We ran GFN1-xTB (tight binding) on rhombohedral InGa3P4 in R3m (-1.2% uniaxial strain along [1-100]) and found that its energy difference ΔE with respect to the unstrained lattice is 1.006 meV atom⁻¹ and its uniaxial stress (tension positive) is -1.162 GPa. When rhombohedral Mg2TiSiO6 in R3 (+3% uniaxial strain along [0001]) is calculated with PBE, the energy difference ΔE with respect to the unstrained lattice is 6.892 meV atom⁻¹ and the uniaxial stress (tension positive) is 7.516 GPa. When zinc-blende BP in F-43m (-1.5% uniaxial strain along [111], other dimensions held) is calculated with PBEsol, the energy difference ΔE with respect to the unstrained lattice is 3.520 meV atom⁻¹ and the uniaxial stress (tension positive) is -6.525 GPa. We ran PBEsol on trigonal YSc2N3 in P-3m1 (+1% uniaxial strain along [0001]) and found that its energy difference ΔE with respect to the unstrained lattice is 1.370 meV atom⁻¹ and its uniaxial stress (tension positive) is 3.661 GPa. We ran PBEsol on wurtzite GaN in P63mc (+2% biaxial strain in the (0001) plane) and found that its energy difference ΔE with respect to the unstrained lattice is 11.63 meV atom⁻¹ and its mean in-plane stress σ∥ (positive = tensile) is 8.004 GPa. When cubic SrTiO3 in Pm-3m (+0.8% biaxial strain in the (001) plane) is calculated with SevenNet-l3i5 (machine-learned potential), the energy difference ΔE with respect to the unstrained lattice is 1.607 meV atom⁻¹ and the mean in-plane stress σ∥ (positive = tensile) is 2.590 GPa. We ran MACE-MPA-0 (machine-learned potential) on rhombohedral Ti2Nb2VN5 in R3m (+1.5% biaxial strain in the (0001) plane) and found that its energy difference ΔE with respect to the unstrained lattice is 4.279 meV atom⁻¹ and its mean in-plane stress σ∥ (positive = tensile) is 4.488 GPa. When orthorhombic PdAuSn8 in C222 (+2% biaxial strain in the (001) plane) is calculated with r²SCAN (remark: doubtful), the energy difference ΔE with respect to the unstrained lattice is 5.736 meV atom⁻¹. We ran r²SCAN on tetragonal Pb3Ti2SnO9 in P4mm (-2.4% biaxial strain in the (001) plane) (remark: doubtful) and found that its energy difference ΔE with respect to the unstrained lattice is 1.410 meV atom⁻¹. We ran PBEsol on GeSiCSn in P3m1 (+0.8% biaxial strain in the (0001) plane) (remark: doubtful: it includes the strain energy of another functional's geometry) and found that its energy difference ΔE with respect to the unstrained lattice is 6.520 meV atom⁻¹. We ran PBE on tetragonal TaWC2 in P4/mmm (+2.4% biaxial strain in the (001) plane, other dimensions held) (remark: doubtful) and found that its energy difference ΔE with respect to the unstrained lattice is 32.05 meV atom⁻¹. We ran PBEsol on monoclinic HfZrGe4Si2O16 in C2/m (-0.75% biaxial strain in the (001) plane) and found that its energy difference ΔE with respect to the unstrained lattice is 1.358 meV atom⁻¹ and its mean in-plane stress σ∥ (positive = tensile) is -2.740 GPa. When trigonal Al3PAsSb in P3m1 (+1.5% shear strain between [0001] and [11-20]) is calculated with r²SCAN, the energy difference ΔE with respect to the unstrained lattice is 0.614 meV atom⁻¹ and the τ is 0.543 GPa. We ran rigid-ion Morse (force field) on monoclinic GeSi3O8 in C2 (-0.8% biaxial strain in the (100) plane) and found that its energy difference ΔE with respect to the unstrained lattice is 0.160 meV atom⁻¹ and its mean in-plane stress σ∥ (positive = tensile) is -0.226 GPa. When rhombohedral MgZnGe2O6 in R3 (-2.4% uniaxial strain along [11-20]) is calculated with PBE+D3(BJ), the energy difference ΔE with respect to the unstrained lattice is 4.835 meV atom⁻¹ and the uniaxial stress (tension positive) is -6.181 GPa. When In2O3 in C2/m (-1% uniaxial strain along [001]) is calculated with PBEsol, the energy difference ΔE with respect to the unstrained lattice is 0.619 meV atom⁻¹ and the uniaxial stress (tension positive) is -1.244 GPa. We ran PBEsol on orthorhombic Rb2AgSb in Cmcm (-0.8% biaxial strain in the (100) plane) and found that its energy difference ΔE with respect to the unstrained lattice is 0.668 meV atom⁻¹ and its mean in-plane stress σ∥ (positive = tensile) is -0.344 GPa. When Heusler MnNi2Sn (-2% uniaxial strain along [110]) is calculated with MACE-MPA-0 (machine-learned potential), the energy difference ΔE with respect to the unstrained lattice is 1.371 meV atom⁻¹ and the uniaxial stress (tension positive) is -1.446 GPa. When trigonal In2AlP3 in P3m1 (+1% biaxial strain in the (11-20) plane) is calculated with GFN1-xTB (tight binding), the energy difference ΔE with respect to the unstrained lattice is 1.770 meV atom⁻¹ and the mean in-plane stress σ∥ (positive = tensile) is 1.169 GPa. When monoclinic TaWMo2 in P2/m (+2% biaxial strain in the (001) plane) is calculated with revPBE (remark: doubtful), the energy difference ΔE with respect to the unstrained lattice is 16.70 meV atom⁻¹. When trigonal Cd2STe in P3m1 (-0.75% biaxial strain in the (0001) plane) is calculated with PET-OMAD-S (machine-learned potential), the energy difference ΔE with respect to the unstrained lattice is 0.824 meV atom⁻¹ and the mean in-plane stress σ∥ (positive = tensile) is -0.604 GPa. When trigonal CaSc2Si2O8 in P-3c1 (-2.4% biaxial strain in the (0001) plane) is calculated with PBE, the energy difference ΔE with respect to the unstrained lattice is 6.549 meV atom⁻¹ and the mean in-plane stress σ∥ (positive = tensile) is -2.860 GPa. We ran rVV10 on hexagonal TaWO4 in P-6m2 (-1.5% biaxial strain in the (0001) plane) (remark: doubtful) and found that its energy difference ΔE with respect to the unstrained lattice is 10.50 meV atom⁻¹. When monoclinic TiNbMoSi6 in P2 (+0.75% biaxial strain in the (001) plane) is calculated with MACE-MPA-0 (machine-learned potential), the energy difference ΔE with respect to the unstrained lattice is 2.469 meV atom⁻¹ and the mean in-plane stress σ∥ (positive = tensile) is 3.694 GPa. We ran PET-OMAD-S (machine-learned potential) on monoclinic Ti4NbN5 in C2/m (+1% uniaxial strain along [100]) and found that its energy difference ΔE with respect to the unstrained lattice is 0.896 meV atom⁻¹ and its uniaxial stress (tension positive) is 2.980 GPa. We ran PBEsol on In2Ga2SbBi3 in Pm (-1.2% biaxial strain in the (001) plane) and found that its energy difference ΔE with respect to the unstrained lattice is 0.310 meV atom⁻¹ and its mean in-plane stress σ∥ (positive = tensile) is -0.191 GPa. We ran MACE-MPA-0 (machine-learned potential) on orthorhombic Fe3Co4Pt in Cmmm (-2.4% uniaxial strain along [001]) and found that its energy difference ΔE with respect to the unstrained lattice is 2.068 meV atom⁻¹ and its uniaxial stress (tension positive) is -2.067 GPa. When a 2D form of Nb2SnMoS8 (+3.2% uniaxial strain along a shortest lattice vector, other dimensions held) is calculated with PET-OMat-S (machine-learned potential), the energy difference ΔE with respect to the unstrained lattice is 7.427 meV atom⁻¹ and the uniaxial stress as force per unit width (positive for tension) is 2.225 N/m. When orthorhombic Ti4Si3Ge in Fmmm (-2.4% uniaxial strain along [001]) is calculated with MACE-MPA-0 (machine-learned potential), the energy difference ΔE with respect to the unstrained lattice is 1.363 meV atom⁻¹ and the uniaxial stress (tension positive) is -1.109 GPa. When orthorhombic Cd3TeS2 in Cmc21 (+2.4% uniaxial strain along [100]) is calculated with LDA, the energy difference ΔE with respect to the unstrained lattice is 2.274 meV atom⁻¹ and the uniaxial stress (tension positive) is 1.122 GPa. We ran r2SCAN+D3(BJ) on trigonal AuAg2In in P3m1 (+2.4% biaxial strain in the (11-20) plane) (remark: doubtful: it includes the strain energy of another functional's geometry) and found that its energy difference ΔE with respect to the unstrained lattice is 8.736 meV atom⁻¹. When rhombohedral Sb8Te9 in R-3m (-2% uniaxial strain along [11-20]) is calculated with revPBE+D3(BJ), the energy difference ΔE with respect to the unstrained lattice is 1.839 meV atom⁻¹ and the uniaxial stress (tension positive) is -1.049 GPa.